Crystal	Space group	Case	Method	Electron work function [eV]
Cs2Pt3Ge4	Ibam	(001) surface	r2SCAN+rVV10	1.15
Li$_{2}$Lu$_{2}$Cu$_{2}$P$_{3}$(01$\bar{1}$3) surface	P$\bar{3}$m1, trigonal	-	DFT (r2SCAN)	3.31
CaYGa$_{2}$(001) surface	Pmmn, orthorhombic	-	DFT-PBE	2.76
Ba$_{2}$Rh$_{3}$Pt(10$\bar{1}$1) surface	R$\bar{3}$m, rhombohedral	-	DFT (r2SCAN)	2.05
RhPtGe(100) surface	Pnma, orthorhombic	-	DFT (r2SCAN)	4.99
LaDySi(001) surface	Pnma, orthorhombic	-	DFT (r2SCAN)	3.01
NaNi$_{2}$P$_{2}$(101) surface	I4/mmm, tetragonal	non-spin-polarized	DFT-PBE	2.93
ZrBiH(001) surface	P4/nmm, tetragonal	-	r2SCAN+rVV10	4.18
Li$_{2}$AuSn(110) surface	F$\bar{4}$3m, cubic	-	DFT-PBE	4.05
LiLa3	Pm-3m	(221) surface	DFT-PBE	2.92
PrNiH$_{3}$(110) surface	Cmcm, orthorhombic	non-spin-polarized	DFT (r2SCAN)	2.05
rock-salt VH(331) surface	-	-	DFT (r2SCAN)	4.13
Pt$_{2}$B$_{2}$O(112) surface	I4/mmm, tetragonal	-	DFT-PBE	5.03
LaNi$_{2}$Ge$_{2}$(112) surface	I4/mmm, tetragonal	non-spin-polarized	DFT (r2SCAN)	3.96
BaPdZn(0001) surface	P6$_{3}$/mmc, hexagonal	-	DFT (r2SCAN)	1.94
Ba$_{2}$PtAg(001) surface	P2$_{1}$/m, monoclinic	-	DFT (r2SCAN)	1.94
AcAlSi(010) surface	Imma, orthorhombic	-	DFT (r2SCAN)	3.07
Th2ZrNi4	Immm	(010) surface, no spin	DFT-PBE	2.77
CsTi$_{2}$Se$_{3}$S(0001) surface	R$\bar{3}$m, rhombohedral	-	DFT-PBE	0.94
RbZrRh$_{5}$As$_{2}$(001) surface	P4/mmm, tetragonal	-	DFT-PBE	1.38
Ba$_{2}$La$_{7}$In$_{3}$N$_{3}$(010) surface	Cmmm, orthorhombic	-	DFT-PBE	2.11
LaPd$_{2}$Ga(001) surface	Pnma, orthorhombic	-	DFT (r2SCAN)	3.25
B2 AuZn	Pm-3m	(211) surface	DFT (r2SCAN)	4.48
fluorite PaO$_{2}$(331) surface	-	-	DFT-PBE	2.39
AuBe$_{2}$(110) surface	Fd$\bar{3}$m, cubic	-	DFT-PBE	4.87
CaPdAs(10$\bar{1}$2) surface	P6$_{3}$/mmc, hexagonal	-	DFT (r2SCAN)	4.14
RaAuBi(11$\bar{2}$2) surface	P$\bar{6}$m2, hexagonal	-	r2SCAN+rVV10	3.38
LiRaPt2Al2	Cmmm	(010) surface	r2SCAN+rVV10	1.98
LiPtInSn(110) surface	F$\bar{4}$3m, cubic	-	r2SCAN+rVV10	3.62
LaPtGe	I41md	(110) surface	r2SCAN+rVV10	3.62
Hf$_{2}$Se(001) surface	C2/m, monoclinic	-	r2SCAN+rVV10	3.44
CsCl-type RuSi(110) surface	Pm$\bar{3}$m, cubic	-	DFT-PBE	4.93